First-principles data

At the r²SCAN level, the (O_N + N_O) complex in sinoite (Si₂N₂O) (charge -2, C1 symmetry, atom: the defect's O, with 2 Si as neighbours) (remark: the structure may be metastable in r2SCAN) shows a Si–O–Si valence angle of 95 °.